TiPtGa2 in Cmcm was studied in r²SCAN, where its bare Drude plasma energy equals 3.85 eV, its minimum unscreened plasma energy over polarizations equals 3.13 eV, its lowest plasmon energy ħω_pl equals 15.53 eV, its total solar absorptance of an opaque surface equals 46 %, its visible light transmission (VLT) through a 10 nm film equals 19 % and its spectral width of the hyperbolic regime equals 0.00 eV.

Au2 Mg3 in I4/mmm was studied in r²SCAN, where its bare Drude plasma energy equals 7.78 eV, its minimum unscreened plasma energy over polarizations equals 7.61 eV, its lowest plasmon energy ħω_pl equals 9.06 eV, its Q_LSP (−ε′/ε″) at 633 nm equals 1.4, its total solar absorptance of an opaque surface equals 17 % and its visible light transmission (VLT) through a 10 nm film equals 23 %.

Within r²SCAN, Au1 Ir1 Ta1 in Imm2 is found to have a bare Drude plasma energy of 4.60 eV, a minimum unscreened plasma energy over polarizations of 2.65 eV, a lowest plasmon energy ħω_pl of 14.03 eV, a threshold photon energy ħω_ib for interband absorption of 0.41 eV, a total solar absorptance of an opaque surface of 47 % and a visible light transmission (VLT) through a 10 nm film of 19 %.

In1 Mg1 Rh4 Zn2 in P4/mmm was studied in r²SCAN, where its bare Drude plasma energy equals 6.26 eV, its minimum unscreened plasma energy over polarizations equals 6.20 eV, its lowest plasmon energy ħω_pl equals 15.34 eV, its Q_LSP (−ε′/ε″) at 633 nm equals 0.09, its total solar absorptance of an opaque surface equals 38 % and its visible light transmission (VLT) through a 10 nm film equals 29 %.

Hf2 Mg1 Zr1 in P4mm was studied in r²SCAN, where its bare Drude plasma energy equals 3.72 eV, its minimum unscreened plasma energy over polarizations equals 3.34 eV, its lowest plasmon energy ħω_pl equals 15.83 eV, its Q_LSP (−ε′/ε″) at 633 nm equals 0.24, its total solar absorptance of an opaque surface equals 39 % and its visible light transmission (VLT) through a 10 nm film equals 22 %.

BaCa2Pt in Cmcm was studied in r²SCAN, where its bare Drude plasma energy equals 2.40 eV, its minimum unscreened plasma energy over polarizations equals 2.20 eV, its lowest plasmon energy ħω_pl equals 8.80 eV, its Q_LSP (−ε′/ε″) at 633 nm equals 0.63, its total solar absorptance of an opaque surface equals 44 % and its visible light transmission (VLT) through a 10 nm film equals 48 %.

Within r²SCAN, Au2MnSn in P4/mmm is found to have a bare Drude plasma energy of 6.18 eV, a minimum unscreened plasma energy over polarizations of 5.62 eV, a lowest plasmon energy ħω_pl of 11.46 eV, a Q_LSP (−ε′/ε″) at 633 nm of 0.62, a total solar absorptance of an opaque surface of 30 % and a visible light transmission (VLT) through a 10 nm film of 19 %.

Ag5 Al4 Ca2 in Fmmm was studied in r²SCAN, where its bare Drude plasma energy equals 4.20 eV, its minimum unscreened plasma energy over polarizations equals 3.98 eV, its lowest plasmon energy ħω_pl equals 9.30 eV, its Q_LSP (−ε′/ε″) at 633 nm equals 0.75, its total solar absorptance of an opaque surface equals 32 % and its visible light transmission (VLT) through a 10 nm film equals 32 %.

Within r²SCAN, In3 Mg1 Sn3 in R3̄ is found to have a bare Drude plasma energy of 6.16 eV, a lowest plasmon energy ħω_pl of 12.08 eV, a Q_LSP (−ε′/ε″) at 633 nm of 1.8, a total solar absorptance of an opaque surface of 12 %, a visible light transmission (VLT) through a 10 nm film of 12 % and a spectral width of the hyperbolic regime of 0.00 eV.

Within r²SCAN, Sc2SnC in P63/mmc is found to have a bare Drude plasma energy of 4.69 eV, a minimum unscreened plasma energy over polarizations of 1.62 eV, a lowest plasmon energy ħω_pl of 13.92 eV, a threshold photon energy ħω_ib for interband absorption of 0.57 eV, a Q_LSP (−ε′/ε″) at 633 nm of 0.19 and a total solar absorptance of an opaque surface of 47 %.

Within r²SCAN, Ag2 Au3 In2 in C2/m is found to have a bare Drude plasma energy of 6.77 eV, a minimum unscreened plasma energy over polarizations of 6.32 eV, a Q_LSP (−ε′/ε″) at 633 nm of 1.4, a total solar absorptance of an opaque surface of 20 %, a visible light transmission (VLT) through a 10 nm film of 25 % and a spectral width of the hyperbolic regime of 0.00 eV.

Ba1 Cu2 In3 in P6/mmm was studied in r²SCAN, where its bare Drude plasma energy equals 5.48 eV, its minimum unscreened plasma energy over polarizations equals 5.30 eV, its lowest plasmon energy ħω_pl equals 11.02 eV, its Q_LSP (−ε′/ε″) at 633 nm equals 0.76, its total solar absorptance of an opaque surface equals 32 % and its visible light transmission (VLT) through a 10 nm film equals 29 %.

Al13 Zn3 in Amm2 was studied in r²SCAN, where its bare Drude plasma energy equals 9.95 eV, its minimum unscreened plasma energy over polarizations equals 9.86 eV, its lowest plasmon energy ħω_pl equals 15.76 eV, its Q_LSP (−ε′/ε″) at 633 nm equals 1.3, its total solar absorptance of an opaque surface equals 10 % and its visible light transmission (VLT) through a 10 nm film equals 7 %.

Within r²SCAN, Ti2Ni2Cu2GaAl in P-4m2 is found to have a bare Drude plasma energy of 3.22 eV, a lowest plasmon energy ħω_pl of 15.76 eV, a total solar absorptance of an opaque surface of 48 %, a visible light transmission (VLT) through a 10 nm film of 29 %, a spectral width of the hyperbolic regime of 0.00 eV and a ⟨ε2^inter⟩ (800–2500 nm) of 34.

Within r²SCAN, C1 Mg2 Ni4 in I4₁/amd is found to have a bare Drude plasma energy of 3.06 eV, a minimum unscreened plasma energy over polarizations of 1.62 eV, a lowest plasmon energy ħω_pl of 15.65 eV, a Q_LSP (−ε′/ε″) at 633 nm of 0.34, a total solar absorptance of an opaque surface of 41 % and a visible light transmission (VLT) through a 10 nm film of 33 %.

Within r²SCAN, Mg1 Pt1 Te1 in F4̄3m is found to have a bare Drude plasma energy of 2.49 eV, a lowest plasmon energy ħω_pl of 15.90 eV, a total solar absorptance of an opaque surface of 64 %, a visible light transmission (VLT) through a 10 nm film of 41 % and a ⟨ε2^inter⟩ (800–2500 nm) of 8.7.

Within r²SCAN, Au6 Ba1 Sb2 in P4/mmm is found to have a bare Drude plasma energy of 4.61 eV, a minimum unscreened plasma energy over polarizations of 4.28 eV, a lowest plasmon energy ħω_pl of 10.64 eV, a Q_LSP (−ε′/ε″) at 633 nm of 0.01, a total solar absorptance of an opaque surface of 41 % and a visible light transmission (VLT) through a 10 nm film of 28 %.

In1 Mo1 Sn1 in Fddd was studied in r²SCAN, where its bare Drude plasma energy equals 2.55 eV, its minimum unscreened plasma energy over polarizations equals 2.23 eV, its lowest plasmon energy ħω_pl equals 14.76 eV, its total solar absorptance of an opaque surface equals 50 %, its visible light transmission (VLT) through a 10 nm film equals 25 % and its spectral width of the hyperbolic regime equals 0.00 eV.

Pb3 Y1 in Pm3̄m was studied in r²SCAN, where its bare Drude plasma energy equals 6.99 eV, its lowest plasmon energy ħω_pl equals 13.08 eV, its Q_LSP (−ε′/ε″) at 633 nm equals 0.87, its total solar absorptance of an opaque surface equals 25 %, its visible light transmission (VLT) through a 10 nm film equals 20 % and its ⟨ε2^inter⟩ (800–2500 nm) equals 43.

Within r²SCAN, Ag5 S4 Si1 in Pmmn is found to have a bare Drude plasma energy of 2.09 eV, a minimum unscreened plasma energy over polarizations of 1.11 eV, a lowest plasmon energy ħω_pl of 1.03 eV, a threshold photon energy ħω_ib for interband absorption of 1.41 eV, a width of the transparency window above the plasmon of 0.38 eV and a total solar absorptance of an opaque surface of 75 %.

P1 Sc4 Se3 in I4/mmm was studied in r²SCAN, where its bare Drude plasma energy equals 4.60 eV, its minimum unscreened plasma energy over polarizations equals 2.42 eV, its lowest plasmon energy ħω_pl equals 18.25 eV, its Q_LSP (−ε′/ε″) at 633 nm equals 0.13, its total solar absorptance of an opaque surface equals 48 % and its visible light transmission (VLT) through a 10 nm film equals 77 %.

Within r²SCAN, Zr5CoRu4 in P4/mmm is found to have a bare Drude plasma energy of 4.13 eV, a minimum unscreened plasma energy over polarizations of 3.52 eV, a lowest plasmon energy ħω_pl of 12.68 eV, a total solar absorptance of an opaque surface of 45 %, a visible light transmission (VLT) through a 10 nm film of 22 % and a spectral width of the hyperbolic regime of 0.00 eV.

Within r²SCAN, Ba1 In1 Sn6 in Amm2 is found to have a bare Drude plasma energy of 4.54 eV, a minimum unscreened plasma energy over polarizations of 3.85 eV, a lowest plasmon energy ħω_pl of 12.04 eV, a Q_LSP (−ε′/ε″) at 633 nm of 0.77, a total solar absorptance of an opaque surface of 26 % and a visible light transmission (VLT) through a 10 nm film of 18 %.

Within r2SCAN+rVV10, SrNiBi3 in Pmn21 is found to have a bare Drude plasma energy of 3.59 eV, a minimum unscreened plasma energy over polarizations of 3.35 eV, a lowest plasmon energy ħω_pl of 12.56 eV, a Q_LSP (−ε′/ε″) at 633 nm of 0.23, a total solar absorptance of an opaque surface of 39 % and a visible light transmission (VLT) through a 10 nm film of 24 %.